compound	space group	system	method	result
Ga2N4SiZn	I-42m, tetragonal	-	r²SCAN	lowest optical phonon at the zone centre (negative if imaginary) 187.5 cm⁻¹; mean lattice thermal conductivity at 300 K 72.55 W/(m K); lattice thermal conductivity across the c axis at 300 K 73.45 W/(m K); lattice thermal conductivity along the c axis at 300 K 70.74 W/(m K); mean lattice thermal conductivity at 300 K with a single isotope of each element 78.73 W/(m K)
SrCr2C2	I4/mmm	-0.5% biaxial strain in the (001) plane	r²SCAN	lowest optical phonon at the zone centre (negative if imaginary) 75.33 cm⁻¹
ScAu5 intermetallic	F-43m, cubic	constrained to the YAu5 lattice	PBEsol	lowest optical phonon at the zone centre (negative if imaginary) -36.20 cm⁻¹
indium sulfide bromide	P3m1, trigonal	-	rev-vdW-DF2	lowest optical phonon at the zone centre (negative if imaginary) 63.44 cm⁻¹; mean lattice thermal conductivity at 300 K 1.379 W/(m K); lattice thermal conductivity across the c axis at 300 K 1.764 W/(m K); lattice thermal conductivity along the c axis at 300 K 0.610 W/(m K); mean lattice thermal conductivity at 300 K with a single isotope of each element 1.387 W/(m K)
cubic calcium hexafluorozirconate	-	-	PET-MAD-S 1.6 (machine-learned potential)	lowest optical phonon at the zone centre (negative if imaginary) 25.21 cm⁻¹
Tl2GeS	I-42d	-	PBEsol	lowest optical phonon at the zone centre (negative if imaginary) 24.38 cm⁻¹
TaRu2Pt	I-4m2	-	MACE-MPA-0 (machine-learned potential)	lowest optical phonon at the zone centre (negative if imaginary) 98.12 cm⁻¹
TaNb2Mo2Rh	I4mm	at 16 GPa	r²SCAN	lowest optical phonon at the zone centre (negative if imaginary) 80.30 cm⁻¹
niobium molybdenum nitride NbMoN	P4/nmm, tetragonal	-	SevenNet-l3i5 (machine-learned potential)	lowest optical phonon at the zone centre (negative if imaginary) 101.2 cm⁻¹
K2AgIrCl6	P-3m1	-0.5% uniaxial strain along [1-100]	PBEsol	lowest optical phonon at the zone centre (negative if imaginary) -28.21 cm⁻¹
molybdenum palladium nickel germanide MoPdNi2Ge2	P4mm, tetragonal	-0.5% strain applied along the [001] axis	PBEsol	lowest optical phonon at the zone centre (negative if imaginary) 99.42 cm⁻¹
ordered AgGaS0.5Se1.5	C2, monoclinic	-	PBEsol	lowest optical phonon at the zone centre (negative if imaginary) 23.59 cm⁻¹
ordered Zn0.2Hg0.8Se0.4Te0.6	I-4m2, tetragonal	-	r²SCAN	lowest optical phonon at the zone centre (negative if imaginary) 12.24 cm⁻¹
thallium cadmium fluoride Tl2CdF4	I4/mmm, tetragonal	-	HSEsol	lowest optical phonon at the zone centre (negative if imaginary) -45.51 cm⁻¹
La2MgO6Si	I4/m, tetragonal	biaxially strained by +2.4% in the (001) plane, cell otherwise fixed	r²SCAN	lowest optical phonon at the zone centre (negative if imaginary) -77.29 cm⁻¹; mean electronic relative permittivity 4.351; long-wavelength refractive index (mean over directions) 2.086; birefringence (extraordinary less ordinary index) 0.029
AuFRaSe	P4/nmm, tetragonal	biaxially strained by -0.5% in the (110) plane	HSE06	lowest optical phonon at the zone centre (negative if imaginary) -56.16 cm⁻¹
yttrium fluoroselenide	P4/nmm, tetragonal	-	LDA	lowest optical phonon at the zone centre (negative if imaginary) 104.7 cm⁻¹
ZrNbMn2	P4/mmm	-	PET-OMat-S (machine-learned potential)	lowest optical phonon at the zone centre (negative if imaginary) 105.0 cm⁻¹
InGaSSe2	Cc	-1.5% biaxial strain in the (010) plane	r²SCAN+D3(BJ)	lowest optical phonon at the zone centre (negative if imaginary) 50.25 cm⁻¹; mean electronic relative permittivity 6.568; long-wavelength refractive index (mean over directions) 2.563
MnAlF5	Immm	+0.8% biaxial strain in the (100) plane	r²SCAN	lowest optical phonon at the zone centre (negative if imaginary) 53.41 cm⁻¹
iron bismuth oxide Fe2Bi2O7	C2/m, monoclinic	-	PBEsol	lowest optical phonon at the zone centre (negative if imaginary) 67.50 cm⁻¹
lithium scandium niobium oxide LiSc2NbO6	R3, rhombohedral	biaxially strained by +4.5% in the (0001) plane	HSE06	lowest optical phonon at the zone centre (negative if imaginary) 145.6 cm⁻¹
TaMnIrAl	F-43m	+1.5% uniaxial strain along [111]	BLYP	lowest optical phonon at the zone centre (negative if imaginary) 141.0 cm⁻¹
ordered In0.6Al0.4P0.6As0.4	Imm2, orthorhombic	-	HSE06	lowest optical phonon at the zone centre (negative if imaginary) 50.26 cm⁻¹
ScZrRhCu intermetallic	F-43m, cubic	at p = 3 GPa	r²SCAN	lowest optical phonon at the zone centre (negative if imaginary) 89.18 cm⁻¹
BNbO4	F-43m, cubic	biaxially strained by -1% in the (001) plane	r²SCAN	lowest optical phonon at the zone centre (negative if imaginary) -65.08 cm⁻¹; mean electronic relative permittivity 2.697; long-wavelength refractive index (mean over directions) 1.642; birefringence (extraordinary less ordinary index) 0.017
B2LuO6Sc	R-3, rhombohedral	+0.5% strain applied along the [0001] axis	CAM-B3LYP	lowest optical phonon at the zone centre (negative if imaginary) 142.8 cm⁻¹
ordered In0.75Ga0.25Sb	I-42m, tetragonal	-	HSE06	lowest optical phonon at the zone centre (negative if imaginary) 46.15 cm⁻¹
Mg6SeTe5	R3, rhombohedral	-	PBEsol	lowest optical phonon at the zone centre (negative if imaginary) 38.38 cm⁻¹
CeSnO4	P4/mmm	-1.5% biaxial strain in the (001) plane	rev-vdW-DF2	lowest optical phonon at the zone centre (negative if imaginary) -237.6 cm⁻¹
Si5Sn	P3m1, trigonal	-	PET-OMAD-S (machine-learned potential)	lowest optical phonon at the zone centre (negative if imaginary) 57.84 cm⁻¹
NaBaSeF	P4/nmm	on the lattice of NaBaTeF	r²SCAN	lowest optical phonon at the zone centre (negative if imaginary) 25.67 cm⁻¹; mean electronic relative permittivity 3.660; long-wavelength refractive index (mean over directions) 1.913; birefringence (extraordinary less ordinary index) -0.082